First-principles data

1. Cs2ReBr2Cl4 (I4/mmm): r²SCAN+rVV10 closest Re–Cl contact distance 2.37 angstrom, closest Re–Br contact distance 2.52 angstrom, closest Cs–Cl contact distance 3.64 angstrom
2. Y3Cu (Immm): r2SCAN meta-GGA abs. cross section per particle volume (small sphere in water, 400–700 nm) 21 μm²/μm³, abs. cross section per particle volume (small sphere in water, 700–1350 nm) 8.4 μm²/μm³
3. ErAcNpO6 (P-31c): HSE06 hybrid DFT (remark: 4f levels left out) calculated E_gap 3.94 eV
4. EuNi9In2 (P4/mbm), Mössbauer hyperfine parameters of 151Eu: r2SCAN meta-GGA Eu isomer shift δ (vs. EuF3) -4.8 mm/s, quadrupolar coupling constant at the Eu nucleus -4.84 mm/s, principal EFG component Vzz at the Eu site -3.85 ×10²¹ V/m², EFG asymmetry parameter η at the Eu site 0.00